formula; space group; method; result
H–Si–Si(O)–OH surface dimer under +1.5% strain; -; VASP (PBE, initial state); "O 1s shift -0.41 eV; Si 2p shift of the right atom 0.50 eV"
LiYTiO4; Pnma; r2SCAN; volume 13.1 Å³/atom
LaIrSi; I41md; r2SCAN; "density 9.13 g/cm³; energy above competing phases 72 meV/atom; cohesive energy 6.26 eV/atom; states at Fermi level 0.43 per eV per atom"
Ni4Tl2As3; R3m; r2SCAN; energy of formation -0.12 eV/atom